DFT results

At the HSE06 level, a complex of a F substitutional on N and a F substitutional on N in wurtzite gallium(III) nitride (in its lowest form at each charge) (remark: not checked against measurements) shows a lowest principal value of the elastic dipole (positive if it expands the crystal) (charge +2, Fermi level at the valence band top) of 7.2 eV, a middle principal value of the elastic dipole (positive if it expands the crystal) (charge +2, Fermi level at the valence band top) of 12.7 eV and a highest principal value of the elastic dipole (positive if it expands the crystal) (charge +2, Fermi level at the valence band top) of 23.8 eV. According to HSE06 ΔSCF on r²SCAN geometries, a Hf substitutional on Ga in CuAu-I ordered In0.5Ga0.5As in #115 (In and Ga in alternate (001) planes (the real alloy is mostly random), charge +1, atom: As with 1 Ga at 2.50 Å, 1 Hf at 2.58 Å and 2 In at 2.66 Å, 2.6 Å from the defect) (remark: such values missed their lab check; one k-point can split like atoms by about 0.3 eV) has a core-level As 3d binding-energy shift (relative to the perfect crystal) of 0.15 eV. At the transition-state theory on r²SCAN+rVV10 (no better than guessing on published processes) level, the initial uptake of dichlorobis(cyclopentadienyl)hafnium after the inhibitor acetylacetone (enol) (100 Pa; a full layer wherever it stays) on clean (0001) surface of ruthenium in comparison with amorphous HfO2 bearing 6.7 OH per square nanometer (precursor at 10 Pa) (remark: this method missed its lab check on sticking probabilities; first steps on ideal surfaces, not a film's selectivity; one patch of a glass that a learned potential made; this approach missed its lab check on selectivity; uptake on HfO2 is rough; uptake on Ru(0001) is rough) shows a log10 of the uptake rate on Ru(0001) over that on HfO2 (150 °C) of 16.5 and a log10 of the uptake rate on Ru(0001) over that on HfO2 (250 °C) of 12.9. At the ωB97M-V//ωB97X-D3(BJ) level, the bimolecular gas-phase insertion step SiH2 + IrCl(CO)3 → Ir(SiH2Cl)(CO)3 (remark: this method missed its lab check on transition metals' reaction enthalpies) shows a reaction enthalpy at 298 K of -282.6 kJ/mol, a Gibbs energy of reaction at 100 °C and 1 bar of -227.8 kJ/mol, a Gibbs energy of reaction at 200 °C and 1 bar of -212.5 kJ/mol, a Gibbs energy of reaction at 300 °C and 1 bar of -197.2 kJ/mol and a Gibbs energy of reaction at 400 °C and 1 bar of -181.9 kJ/mol.